## diffusion of F within the plane of the Σ3 (112)/[11̄0] symmetric tilt GB of FCC Al
DFT (PBEsol) results
remark: the same calculation in r2SCAN missed its lab check
migration barrier of the pair of substitutional F and a vacancy on Al sites (along [1-10]): 0.53 eV
migration barrier of the pair of substitutional F and a vacancy on Al sites (along [11-1]): 0.78 eV
migration barrier of the interstitial F (along [1-10]): 0.18 eV
migration barrier of the interstitial F (along [11-1]): 0.64 eV